Crystal & Space group & Method & Remark & Enthalpy of formation [eV per atom] \\
\hline
HfZr2C3 & I4/mmm & PBEsol & - & -0.96 \\
monoclinic K2 Pb1 S1 Se1 & P2$_1$/m, no. 11 & HSE06 & - & -0.97 \\
rhombohedral La1 Mg1 Pd4 Sc2 & R-3m, no. 166 & PBEsol & - & -0.76 \\
triclinic Ag3 Au2 In1 & P1, no. 1 & r2SCAN & - & -0.11 \\
orthorhombic ordered Ag$_2$Cd$_{0.5}$Hg$_{0.5}$Br$_4$ & Amm2, no. 38 & PET-OMAD-S (machine-learned potential) & - & -0.53 \\
Sr2ZnNP & P21/m & PET-OMAD-S (machine-learned potential) & - & -0.86 \\
rhombohedral Ca1 H1 Sb1 Zn1 & R-3m, no. 166 & TM & doubtful: it includes the strain energy of another functional's geometry & -0.51 \\
orthorhombic Ta1 Ti3 W4 & Cmm2, no. 35 & PET-OMAD-S (machine-learned potential) & - & -0.01 \\
trigonal H9 Li2 Mg1 Ni3 & P-3m1, no. 164 & RPA@r2SCAN & - & -0.16 \\
Fe3S & I-4 & r2SCAN & doubtful: it includes the strain energy of another functional's geometry & 0.01 \\
Mg3Au & P63cm & r2SCAN+SOC & doubtful: it includes the strain energy of another functional's geometry & -0.45 \\
orthorhombic ordered Sn$_{0.6}$Ge$_{0.4}$ & Imma, no. 74 & HSE06 & - & 0.07 \\
trigonal Al1 As1 Ga2 N2 & P3m1, no. 156 & mBEEF & doubtful: it includes the strain energy of another functional's geometry & -0.47 \\
tetragonal Mo1 Ni2 Ti3 & P4/mmm, no. 123 & PET-OMat-S (machine-learned potential) & - & -0.31 \\
CsKIn3 & I4/mmm & r2SCAN & doubtful: it includes the strain energy of another functional's geometry & -0.27 \\
rhombohedral C1 Ge5 Pb1 Si4 Sn1 & R3, no. 146 & PBEsol & - & 0.29 \\